rev-vdW-DF2//r²SCAN+rVV10 run on SiH3(NMe2) adsorbed on Si(111), with one CH3 on each top Si atom, coverage 0.87 per nm², intact (remark: not checked against measurements) finished: adsorption energy (negative if bound) = -0.33 eV